Computed values

PET-OMat-S (machine-learned potential) run on BaPdSb (P6_3/mmc) finished: heat of formation = -0.90 eV atom⁻¹
N12 run on Fe6GaSi (P-6m2) finished: heat of formation = -0.28 eV atom⁻¹
MACE-MPA-0 (machine-learned potential) run on SnV2Te3Se3 (P3m1) (remark: doubtful: it includes the strain energy of another functional's geometry) finished: heat of formation = -0.36 eV atom⁻¹
r2SCAN run on Cd2Sn5S7 (R3m) finished: heat of formation = -0.38 eV atom⁻¹
BEEF-vdW run on Mg2NiO4 (Imma) finished: heat of formation = -1.89 eV atom⁻¹
PBEsol run on TaCo3Al2 (P4/mmm) finished: heat of formation = -0.49 eV atom⁻¹
PBEsol run on FeCo2Al3 (I4/mmm) finished: heat of formation = -0.54 eV atom⁻¹
PET-OMat-S (machine-learned potential) run on BaPd3Ge (Imma) finished: heat of formation = -0.62 eV atom⁻¹
r2SCAN-L run on Ti5Ni4Al (P4/mmm) (remark: doubtful: it includes the strain energy of another functional's geometry) finished: heat of formation = -0.35 eV atom⁻¹
r2SCAN+rVV10 run on CTe2 (R-3c) finished: heat of formation = 1.15 eV atom⁻¹
PBEsol run on MgCd2Zn2O5 (P1) (remark: doubtful: it relaxed to a cell whose proportions differ from the given one's by over 8%) finished: heat of formation = -1.52 eV atom⁻¹
TM run on LaHf5N4 (C2/m) (remark: doubtful: it includes the strain energy of another functional's geometry) finished: heat of formation = -1.32 eV atom⁻¹